DFT results

Formula  Space group  Method  Remark  Formation energy referenced to the Pm phases of Rb₃NaAu₂Sb₂ and Rb₃NaAu₂Bi₂ [meV per atom]
monoclinic Rb₃NaAu₂BiSb  Pm  BLYP  doubtful: it includes the strain energy of another functional's geometry  4.232